DFT results

* Cr4MnCaSe8 (F-43m), -0.5% uniaxial strain along [111]: DFT (r2SCAN) lowest zone-center optical phonon frequency (negative if imaginary) 81.76 1/cm
* SnMgCu2S4 (I-42m): DFT (PBEsol) lowest zone-center optical phonon frequency (negative if imaginary) 70.92 1/cm
* Pt2Ta (I4/mmm): WC lowest zone-center optical phonon frequency (negative if imaginary) 120.2 1/cm
* SiGe7 (P-4m2), at 4 GPa: hybrid DFT (HSE06) lowest zone-center optical phonon frequency (negative if imaginary) 73.64 1/cm
* Zn5Se3STe (Cm), +1% biaxial strain in the (001) plane: DFT (r2SCAN) lowest zone-center optical phonon frequency (negative if imaginary) 51.61 1/cm, mean electronic dielectric constant ε_∞ 6.568, direction-averaged n(0) 2.563
* InTi3 (P4/mmm): DFT (PBEsol) lowest zone-center optical phonon frequency (negative if imaginary) 146.7 1/cm
* Pb2Sn2HgS5 (Cm), +0.75% biaxial strain in the (010) plane: DFT (r2SCAN) lowest zone-center optical phonon frequency (negative if imaginary) 26.10 1/cm
* Sn3Ge5 (P-4m2), -1.5% biaxial strain in the (110) plane: PET-MAD-S 1.6 (machine-learned potential) lowest zone-center optical phonon frequency (negative if imaginary) 44.82 1/cm
* Rh (R-3m): PET-OMat-S (machine-learned potential) lowest zone-center optical phonon frequency (negative if imaginary) 113.2 1/cm
* RbNaS (P4/nmm), +1% uniaxial strain along [001]: DFT (PBEsol) lowest zone-center optical phonon frequency (negative if imaginary) 65.25 1/cm, average κ_L at 300 K 1.477 W/(m K), lattice thermal conductivity κ_⊥ (normal to c) at 300 K 1.608 W/(m K), c-axis phonon thermal conductivity κ_ph at T = 300 K 1.214 W/(m K), average lattice thermal conductivity of the isotopically pure crystal at 300 K 1.480 W/(m K)
* Cu2PbO2 (C2/c): DFT (r2SCAN) lowest zone-center optical phonon frequency (negative if imaginary) 31.09 1/cm
* MoWGe4 (Cmmm), at 9 GPa: hybrid DFT (HSE06) lowest zone-center optical phonon frequency (negative if imaginary) 140.5 1/cm